First-principles data

Within SevenNet-0 (machine-learned potential), Sn replacing Sb in Sc2SbSe (P-6m2, no. 187) (site fraction 1/12) is found to have a substitution energy of 0.71 eV. Cu replacing Co (next to 8 Co and 4 Nb) in TaNbCo5Ni (P4/mmm, no. 123) (site fraction 1/20) was studied in r2SCAN meta-GGA (remark: doubtful: the cells may be in different spin or electronic states, so their differences needn't come from the stated change), where its substitution energy equals -0.86 eV. Zn substituting for Fe (13-fold site) in Fe5Al8 (I-43m) (1 in 10) was studied in r2SCAN meta-GGA, where its substitution energy equals 0.70 eV. Br substituting for Te (site 1 of 2) in Hf4SnSe8Te2 (P3m1) (1 in 6) was studied in r2SCAN meta-GGA (remark: doubtful: it includes the strain energy of another functional's geometry), where its substitution energy equals -0.79 eV. Au replacing Ag in AgCu2 (P-3m1, no. 164) (site fraction 1/9) was studied in GGA-PBEsol, where its substitution energy equals -0.29 eV. Within rVV10, Se replacing S (next to 1 Cr and 2 Sb) in Sb2CrS6 (P-1, no. 2) (site fraction 1/24) is found to have a substitution energy of 0.34 eV. Ag substituting for Pd (next to 6 Pd, 1 Pt and 5 Sb) in PtPd3Sb (C2/m) (1 in 18) was studied in BEEF-vdW (remark: doubtful: it includes the strain energy of another functional's geometry), where its substitution energy equals 0.57 eV. Within GAM, Ru replacing Fe (next to 5 Co and 3 Fe) in Fe5Co3 (R-3m, no. 166) (site fraction 1/20) (remark: doubtful: it includes the strain energy of another functional's geometry) is found to have a substitution energy of 0.50 eV. Within r²SCAN+rVV10, I substituting for Te (site 4 of 6) in Ge3Bi2Te6 (Cm) (1 in 18) is found to have a substitution energy of 0.16 eV. Ru replacing Zn in zinc silicate phase II (site fraction 1/16) was studied in r2SCAN meta-GGA, where its substitution energy equals 4.74 eV. Within r2SCAN meta-GGA, P replacing Te (next to 2 V and 1 Zr) in a sheet of ZrV2Te6 (site fraction 1/18) is found to have a substitution energy of 0.74 eV. Re replacing Ga in zinc-blende gallium phosphide (site fraction 1/16) was studied in r2SCAN meta-GGA, where its substitution energy equals 2.41 eV. S replacing P (site 1 of 3) in W2P3 (C2/m, no. 12) (site fraction 1/18) was studied in PET-OMat-S (machine-learned potential), where its substitution energy equals -0.22 eV. Within r2SCAN meta-GGA, vanadium replacing Ta in Mn2Ta2O7 (C2/m, no. 12) (site fraction 1/6) (remark: not the ground state) is found to have a substitution energy of 1.35 eV. Within HSE06 hybrid DFT, Cu substituting for Pt in Ir3Pt (I4/mmm) (1 in 8) is found to have a substitution energy of 0.13 eV. Within r²SCAN+rVV10, Cl replacing F in SrMnF6 (R-3m, no. 166) (site fraction 1/24) is found to have a substitution energy of 2.85 eV. Within MACE-MPA-0 (machine-learned potential), Zr replacing Y (site 1 of 2) in Y6PAs5 (C2/m, no. 12) (site fraction 1/18) is found to have a substitution energy of 0.80 eV. Ir replacing Co in TaCoCuAl (F-43m, no. 216) (site fraction 1/8) was studied in r2SCAN meta-GGA, where its substitution energy equals -1.04 eV. Within HSE06 hybrid DFT, In substituting for Ir in VIr3 (Pm-3m) (1 in 24) is found to have a substitution energy of 1.52 eV. Cd substituting for Hg in Ag2HgSnTe4 (I-42m) (1 in 4) was studied in r²SCAN+D3(BJ)-ATM, where its substitution energy equals -0.68 eV. In replacing Sn (site 3 of 3) in NbSn3S7Se (P3m1, no. 156) (site fraction 1/9) was studied in PET-OMAD-S (machine-learned potential) (remark: doubtful: it includes the strain energy of another functional's geometry), where its substitution energy equals 0.75 eV. Fe substituting for Ru in Ru2GeSi (Fm-3m) (1 in 16) was studied in GGA-PBEsol, where its substitution energy equals 0.54 eV. Within AM05, In replacing Nb in rhombohedral perovskite potassium niobate (site fraction 1/7) (remark: doubtful: it includes the strain energy of another functional's geometry) is found to have a substitution energy of 7.79 eV. Within HSE06 hybrid DFT, F substituting for O (next to 6 Sr) in Sr3CaO4 (Pm-3m) (1 in 16) (remark: doubtful: it includes the strain energy of another functional's geometry) is found to have a substitution energy of 0.86 eV. Within PET-OMat-S (machine-learned potential), Tl replacing Cd (site 4 of 4) in ordered Cd0.5Zn0.5S0.125Se0.875 (Pm, no. 6) (site fraction 1/8) is found to have a substitution energy of 1.27 eV. S replacing N in filled β-Mn-type Mo3Pd2N (site fraction 1/4) was studied in r²SCAN+D3(BJ), where its substitution energy equals 1.04 eV. Within N12, Ti replacing Mo in Hf2MoZn2 (Cmmm, no. 65) (site fraction 1/7) (remark: doubtful: it includes the strain energy of another functional's geometry) is found to have a substitution energy of -0.01 eV. Si replacing As (next to 6 Nb) in TaNbCAs (P-6m2, no. 187) (site fraction 1/8) was studied in r2SCAN meta-GGA, where its substitution energy equals 0.57 eV. Within GGA-PBEsol, Ta replacing W in WCrCo2 (P4/mmm, no. 123) (site fraction 1/8) is found to have a substitution energy of -0.29 eV. P replacing C (site 2 of 2) in W4C3 (I4/mmm, no. 139) (site fraction 1/15) was studied in SG4 (remark: doubtful: it includes the strain energy of another functional's geometry), where its substitution energy equals 1.71 eV. Ge replacing Si in a sheet of ScSiSe3 (site fraction 1/8) was studied in SG4, where its substitution energy equals 0.47 eV. Rb replacing K in K2ScRuO6 (Fm-3m, no. 225) (site fraction 1/8) was studied in PET-OMat-S (machine-learned potential), where its substitution energy equals 0.38 eV.